First-principles data

According to r2SCAN, a thin (110)-oriented layer of gallium(III) nitride (GaN) (about 8 Å thick, with Al for the outermost Ga) has a fraction of incident light absorbed by the unsupported film at 589 nm of 2.564 % and a fraction of incident light absorbed by the unsupported film at 193 nm of 17.20 %.